First-principles data

Crystal  Symmetry  System  Functional  Remark  b(⁹¹Zr) (axial hf coupling, A∥ = a + 2b) [MHz]
monoclinic ZrO2  P21/c  Mg on Zr's site next to interstitial H, charge 0, spin 1/2, about C1 symmetry, nucleus: Zr with 7 O at 2.08 to 2.19 Å, 2.08 Å from the atom with the most spin  PBEsol on HSE06 geometries  this charge is never the stable one; the isotropic part lacks core polarization  -0.45